DFT results

We ran PBE on Fe7Pt [Im-3m] and found that its density ρ is 9.78 g cm⁻³, its formation energy with respect to competing phases is 23 meV per atom, its cohesive energy Ec is 5.03 eV atom⁻¹ and its DOS(EF) is 0.49 per eV per atom.